NH3 adsorbed on the amorphous SiO2 surface carrying 4.1 OH per square nanometre, undissociated, 0.69 molecules/nm²
functional: CCSD(T)-corrected RPA+rSE//r²SCAN+rVV10
remark: this method missed its lab check; one small patch, and a learned potential made the glass; the surface is metastable, as it has a lower form
E_slab+ads − E_slab − E_ads,free: -0.80 eV

HfCp(NMe2)3 adsorbed on Ru(0001), with a full layer of H in fcc hollows, undissociated, 0.99 molecules/nm²
functional: rev-vdW-DF2
remark: not checked against measurements; at best metastable, as a reacted form is lower in r2SCAN+rVV10
E_slab+ads − E_slab − E_ads,free: -0.86 eV

MoOCl4 on hydroxylated monoclinic HfO2(-111) with 2.3 terminal and 2.3 bridging OH per nm², undissociated, 0.76 molecules/nm²
functional: RPBE-D3//r²SCAN+rVV10
remark: not checked against measurements; partly dissociated, with a bond stretched by over 18%; a bond of the surface opens
E_slab+ads − E_slab − E_ads,free: -2.20 eV

SiH2Cl2 at the CH3-terminated Si(111) surface, one CH3 per topmost Si, undissociated, 0.87 molecules/nm²
functional: RPBE-D3//r²SCAN+rVV10
remark: not checked against measurements
E_slab+ads − E_slab − E_ads,free: -0.25 eV

MeOH adsorbed on amorphous Al2O3 with 7.2 OH per nm², coverage 0.90 per nm², intact
functional: ωB97M-V//r²SCAN+rVV10
remark: not checked against measurements; one small patch, and a learned potential made the glass; the surface is metastable, as it has a lower form
E_slab+ads − E_slab − E_ads,free: -1.10 eV

borazine adsorbed on bare Cu(111), coverage 1.14 per nm², intact
functional: rev-vdW-DF2
remark: the same calculation in r2SCAN+rVV10 missed its lab check
E_slab+ads − E_slab − E_ads,free: -0.64 eV